First-principles data

* HfMoS4, sheet, on the lattice of TiMoS4: GGA-PBEsol work function 6.09 eV